When Nb on Si's site in GeSi3 (space group P-4m2) (an ordered alloy, on the 2g site with 2 Si + 2 Ge neighbours at a mean 2.38 Å, in the growth that favours it most, with chemical potentials relative to the elements of -1.6 eV for Nb and 0 eV for Si) is calculated with r2SCAN with HSE06 band edges (remark: the defect may not keep this charge in a larger cell; not checked against measurements), the formation energy with Fermi level at valence band top (charge -2) is 6.87 eV.

We ran r2SCAN with HSE06 band edges on a substitutional Zn impurity in cubic diamond (carbon) (at the chemical-potential limit giving the lowest formation energy, Δμ(Zn) = 0 eV, Δμ(C) = 0.12 eV (elemental references)) (remark: not converged with the cell's size; an unsure finite-size correction; not checked against measurements) and found that its formation energy with Fermi level at valence band top (charge -2) is 15.30 eV.

When a Ru atom occupying an In lattice site in wurtzite indium nitride (μ_Ru = -0.97 eV and μ_In = 0 eV, referenced to the elements) is calculated with r2SCAN with HSE06 band edges (remark: an unsure finite-size correction; not checked against measurements), the formation energy with Fermi level at valence band top (charge +3) is 0.58 eV and the formation energy with Fermi level at valence band top (charge +2) is 1.10 eV.

We ran r2SCAN with HSE06 band edges on interstitial H in rutile MgF2 (space group P42/mnm) (in the growth that favours it most, with chemical potentials relative to the elements of -0.71 eV for H) (remark: not checked against measurements) and found that its formation energy with Fermi level at valence band top (charge +1) is -2.91 eV, its formation energy with Fermi level at valence band top (charge 0) is 3.79 eV, its formation energy with Fermi level at valence band top (charge -1) is 10.45 eV and its formation energy with Fermi level in mid gap is 1.82 eV.

We ran r2SCAN with HSE06 band edges on a Co interstitial defect in anatase titanium dioxide (space group I4₁/amd) (optimal growth conditions for doping, Co at 0 eV on a chemical-potential scale where the pure element is 0) (remark: a lower state may be missing; not checked against measurements) and found that its formation energy with Fermi level at valence band top (charge +4) is -8.32 eV, its formation energy with Fermi level at valence band top (charge +3) is -7.21 eV, its formation energy with Fermi level at valence band top (charge +2) is -5.10 eV, its formation energy with Fermi level at valence band top (charge +1) is -2.08 eV and its formation energy with Fermi level in mid gap is -1.77 eV.

When a Pt interstitial defect in B-tantalum pentoxide (atoms exchanged with reservoirs of the pure elements) is calculated with HSE06 hybrid DFT (remark: not converged with the cell's size; a lower state may be missing; an unsure finite-size correction; a hybrid suits this metal reservoir poorly; not checked against measurements), the formation energy with Fermi level at valence band top (charge +6) is -8.15 eV.

When Na on Mo's site in 2H-MoSe2 (space group P63/mmc) (in the growth that favours it most, with chemical potentials relative to the elements of -2 eV for Na and -2.23 eV for Mo) is calculated with r2SCAN+rVV10 with HSE06 band edges (remark: not checked against measurements), the formation energy with Fermi level at valence band top (charge 0) is 4.37 eV, the formation energy with Fermi level at valence band top (charge -1) is 4.77 eV, the formation energy with Fermi level at valence band top (charge -2) is 5.69 eV and the formation energy with Fermi level in mid gap is 4.07 eV.

When an Ag atom occupying a W lattice site in tungstenite (tungsten disulfide) (space group P6₃/mmc) (at the chemical-potential limit giving the lowest formation energy, Δμ(Ag) = -0.12 eV, Δμ(W) = -2.59 eV (elemental references)) is calculated with r2SCAN+rVV10 with HSE06 band edges (remark: a lower state may be missing; not checked against measurements), the formation energy with Fermi level at valence band top (charge -2) is 5.95 eV and the formation energy with Fermi level at valence band top (charge -3) is 7.70 eV.

We ran HSE06 hybrid DFT on an As atom occupying a S lattice site in wurtzite cadmium sulfide (space group P6₃mc) (atoms exchanged with reservoirs of the pure elements) (remark: an unsure finite-size correction; not checked against measurements) and found that its formation energy with Fermi level at valence band top (charge +5) is 1.08 eV.

When interstitial K in ZrSiO4 (space group I41/amd) (in the growth that favours it most, with chemical potentials relative to the elements of -1.08 eV for K) is calculated with r2SCAN with HSE06 band edges (remark: a lower state may be missing; not checked against measurements), the formation energy with Fermi level at valence band top (charge +1) is 2.30 eV, the formation energy with Fermi level at valence band top (charge 0) is 7.45 eV and the formation energy with Fermi level in mid gap is 5.53 eV.

We ran r2SCAN with HSE06 band edges + a hydrogenic model with r2SCAN's band mass on Cl on O's site in Zn2SnO4 (space group P4122) (on the 8d site with 3 Zn + 1 Sn neighbours at a mean 2.04 Å, in the growth that favours it most, with chemical potentials relative to the elements of -1.83 eV for Cl and -2.81 eV for O) (remark: not converged with the cell's size; not checked against measurements) and found that its formation energy with Fermi level at valence band top (charge 0) is 1.60 eV.

We ran r2SCAN with HSE06 band edges on a substitutional Cl impurity in c-silicon (at the chemical-potential limit giving the lowest formation energy, Δμ(Cl) = -1.8 eV, Δμ(Si) = 0 eV (elemental references)) (remark: not converged with the cell's size; not checked against measurements) and found that its formation energy with Fermi level at valence band top (charge -1) is 5.85 eV.

We ran HSE06 hybrid DFT on a Ga atom occupying a Mo lattice site in molybdenite (molybdenum disulfide) (space group P6₃/mmc) (atoms exchanged with reservoirs of the pure elements) (remark: a lower state may be missing; a hybrid suits this metal reservoir poorly; not checked against measurements) and found that its formation energy with Fermi level at valence band top (charge -2) is 6.24 eV.

We ran r2SCAN with HSE06 band edges on Al on Mg's site in MgO (space group Fm-3m) (in the growth that favours it most, with chemical potentials relative to the elements of 0 eV for Al and -0.34 eV for Mg) (remark: not checked against measurements) and found that its formation energy with Fermi level at valence band top (charge +1) is -4.04 eV and its formation energy with Fermi level in mid gap is -0.77 eV.

We ran HSE06 hybrid DFT on As on F's site in CaF2 (space group Fm-3m) (with the pure elements as reservoirs) (remark: not checked against measurements) and found that its formation energy with Fermi level at valence band top (charge 0) is 10.84 eV, its formation energy with Fermi level at valence band top (charge -1) is 17.04 eV and its formation energy with Fermi level at valence band top (charge -2) is 24.09 eV.

When Zn on Ge's site in alpha-GeTe (space group R3m) (in the growth that favours it most, with chemical potentials relative to the elements of -1.07 eV for Zn and -0.08 eV for Ge) is calculated with r2SCAN+rVV10 with HSE06 band edges (remark: not checked against measurements), the formation energy with Fermi level at valence band top (charge 0) is 0.60 eV and the formation energy with Fermi level in mid gap is 0.60 eV.

We ran HSE06 hybrid DFT on a Cd atom occupying a C lattice site in 3C-silicon carbide (space group F4̄3m) (atoms exchanged with reservoirs of the pure elements) (remark: not checked against measurements) and found that its formation energy with Fermi level at valence band top (charge +4) is 5.04 eV, its formation energy with Fermi level at valence band top (charge +3) is 5.64 eV and its formation energy with Fermi level at valence band top (charge 0) is 10.09 eV.

When Zn on In's site in In3AlAs4 (space group P-43m) (an ordered alloy, in the growth that favours it most, with chemical potentials relative to the elements of -0.2 eV for Zn and -0.52 eV for In) is calculated with r2SCAN+rVV10 with HSE06 band edges (remark: not checked against measurements), the formation energy with Fermi level at valence band top (charge -1) is 0.74 eV and the formation energy with Fermi level in mid gap is 0.22 eV.

When La on Ge's site in diamond-cubic Ge (space group Fd-3m) (in the growth that favours it most, with chemical potentials relative to the elements of -2.26 eV for La and 0 eV for Ge) is calculated with r2SCAN with HSE06 band edges (remark: an unsure finite-size correction; not converged with the cell's size; not checked against measurements), the formation energy with Fermi level at valence band top (charge +1) is 2.69 eV, the formation energy with Fermi level at valence band top (charge 0) is 3.08 eV, the formation energy with Fermi level at valence band top (charge -1) is 3.49 eV and the formation energy with Fermi level in mid gap is 3.07 eV.

When a Si interstitial defect in zinc-blende aluminum phosphide (space group F4̄3m) (optimal growth conditions for doping, Si at 0 eV on a chemical-potential scale where the pure element is 0) is calculated with r2SCAN with HSE06 band edges (remark: a lower state may be missing; not checked against measurements), the formation energy with Fermi level at valence band top (charge +2) is 1.63 eV, the formation energy with Fermi level at valence band top (charge +1) is 3.04 eV, the formation energy with Fermi level at valence band top (charge 0) is 4.64 eV, the formation energy with Fermi level at valence band top (charge -1) is 7.35 eV and the formation energy with Fermi level at valence band top (charge -2) is 9.87 eV.

We ran r2SCAN with HSE06 band edges on a Ti interstitial defect in cubic gallium phosphide (optimal growth conditions for doping, Ti at -1.6 eV on a chemical-potential scale where the pure element is 0) (remark: a lower state may be missing; not checked against measurements) and found that its formation energy with Fermi level at valence band top (charge +2) is 1.66 eV, its formation energy with Fermi level at valence band top (charge +1) is 2.26 eV, its formation energy with Fermi level at valence band top (charge 0) is 4.19 eV, its formation energy with Fermi level at valence band top (charge -1) is 6.42 eV and its formation energy with Fermi level in mid gap is 3.39 eV.

When a B atom occupying an O lattice site in α-alumina (space group R3̄c) (at the chemical-potential limit giving the lowest formation energy, Δμ(B) = -0.09 eV, Δμ(O) = -5.51 eV (elemental references)) is calculated with r2SCAN with HSE06 band edges (remark: not checked against measurements), the formation energy with Fermi level at valence band top (charge +2) is -2.85 eV, the formation energy with Fermi level at valence band top (charge +1) is 1.59 eV, the formation energy with Fermi level at valence band top (charge 0) is 6.20 eV, the formation energy with Fermi level at valence band top (charge -1) is 11.34 eV, the formation energy with Fermi level at valence band top (charge -2) is 17.60 eV and the formation energy with Fermi level in mid gap is 5.26 eV.

When a C atom occupying an O lattice site in YAG (YAG) (at the chemical-potential limit giving the lowest formation energy, Δμ(C) = 0 eV, Δμ(O) = -5.36 eV (elemental references)) is calculated with r2SCAN with HSE06 band edges (remark: not checked against measurements), the formation energy with Fermi level at valence band top (charge +2) is -1.45 eV, the formation energy with Fermi level at valence band top (charge +1) is 1.21 eV, the formation energy with Fermi level at valence band top (charge -1) is 7.87 eV and the formation energy with Fermi level at valence band top (charge -2) is 12.91 eV.

When a Gd atom occupying a Ga lattice site in wurtzite gallium nitride (at the chemical-potential limit giving the lowest formation energy, Δμ(Gd) = -2.62 eV, Δμ(Ga) = -0.27 eV (elemental references)) is calculated with r2SCAN with HSE06 band edges (remark: not converged with the cell's size; the guest's 4f shell is frozen; not checked against measurements), the formation energy with Fermi level at valence band top (charge 0) is 1.80 eV and the formation energy with Fermi level in mid gap is 1.80 eV.

We ran r2SCAN with HSE06 band edges on a Mo interstitial defect in CuAu-ordered AlAs₂Ga (ordered alloy, at the chemical-potential limit that minimizes the defect formation energy, μ_Mo = -0.13 eV referenced to the element) (remark: a lower state may be missing; an unsure finite-size correction; not checked against measurements) and found that its formation energy with Fermi level at valence band top (charge +3) is 2.23 eV.

We ran r2SCAN with HSE06 band edges on Cd on In's site in bixbyite In2O3 (space group Ia-3) (on the 24d site with 6 O neighbours at a mean 2.19 Å, in the growth that favours it most, with chemical potentials relative to the elements of -1.54 eV for Cd and -2.98 eV for In) (remark: a lower state may be missing; not checked against measurements) and found that its formation energy with Fermi level at valence band top (charge -1) is 3.00 eV and its formation energy with Fermi level in mid gap is 1.70 eV.

When a C atom occupying a N lattice site in Al₇InN₈ (space group Cm) (ordered alloy, 2a site coordinated by 4 Al at an average distance of 1.92 Å, Δμ_C = 0 eV and Δμ_N = -0.2 eV relative to the elemental phases) is calculated with r2SCAN with HSE06 band edges (remark: the defect may not keep this charge in a larger cell; an unsure finite-size correction; not checked against measurements), the formation energy with Fermi level at valence band top (charge +5) is 3.46 eV.

We ran r2SCAN with HSE06 band edges on a P interstitial defect in Al₇N₈Sc (space group Cm) (ordered alloy, at the chemical-potential limit that minimizes the defect formation energy, μ_P = -0.12 eV referenced to the element) (remark: a lower state may be missing; the host itself is unstable; the chemical potentials are unsure; an unsure finite-size correction; not checked against measurements) and found that its formation energy with Fermi level at valence band top (charge +4) is -1.81 eV and its formation energy with Fermi level at valence band top (charge +3) is -1.24 eV.

We ran r2SCAN+rVV10 with HSE06 band edges on a Nb atom occupying a B lattice site in h-boron nitride (at the chemical-potential limit giving the lowest formation energy, Δμ(Nb) = -0.87 eV, Δμ(B) = -0.86 eV (elemental references)) (remark: not converged with the cell's size; an unsure finite-size correction; not checked against measurements) and found that its formation energy with Fermi level at valence band top (charge +2) is 1.37 eV.

We ran r2SCAN with HSE06 band edges on a Ni interstitial defect in baddeleyite-type hafnium oxide (optimal growth conditions for doping, Ni at 0 eV on a chemical-potential scale where the pure element is 0) (remark: a lower state may be missing; not checked against measurements) and found that its formation energy with Fermi level at valence band top (charge +3) is -4.11 eV, its formation energy with Fermi level at valence band top (charge +2) is -3.43 eV, its formation energy with Fermi level at valence band top (charge +1) is -0.72 eV, its formation energy with Fermi level at valence band top (charge 0) is 3.25 eV and its formation energy with Fermi level in mid gap is 2.12 eV.

When a Se atom occupying an O lattice site in ZrO₂ (zirconia) (space group P4₂/nmc) (at the chemical-potential limit giving the lowest formation energy, Δμ(Se) = -1.51 eV, Δμ(O) = -4.72 eV (elemental references)) is calculated with r2SCAN with HSE06 band edges (remark: not checked against measurements), the formation energy with Fermi level at valence band top (charge -2) is 14.23 eV, the formation energy with Fermi level at valence band top (charge -4) is 24.60 eV and the formation energy with Fermi level in mid gap is 3.92 eV.

We ran r2SCAN with HSE06 band edges on a Co atom occupying an Al lattice site in zinc-blende aluminum arsenide (at the chemical-potential limit giving the lowest formation energy, Δμ(Co) = -0.17 eV, Δμ(Al) = -0.91 eV (elemental references)) (remark: not checked against measurements) and found that its formation energy with Fermi level at valence band top (charge +2) is 1.71 eV, its formation energy with Fermi level at valence band top (charge 0) is 1.65 eV, its formation energy with Fermi level at valence band top (charge -1) is 2.27 eV, its formation energy with Fermi level at valence band top (charge -2) is 4.64 eV and its formation energy with Fermi level in mid gap is 1.23 eV.